- clean (010)-oriented NiSi surface (Pnma convention, b shorter than a and c), surface Ni atom (bonded to 4 Si, and to C and In of the adsorbate; 0.4 Å above the adsorbate-free surface's top heavy atom) beside intact adsorbed InMe3, 0.89 nm⁻² coverage: r2SCAN ΔSCF on r2SCAN+rVV10 geometries (remark: its lab check passed, but had no case like this; the thin slab distorts; the surface is metastable, as it has a lower form; partly dissociated, with a bond stretched by over 18%; at best metastable, as a reacted form is lower) Ni 2p3/2 CLS relative to the substrate component -0.55 eV, Ni 2p3/2 BE shift from the substrate line (initial-state part only) -0.50 eV, final-state component of the Ni 2p3/2 CLS (referenced to the substrate line) -0.05 eV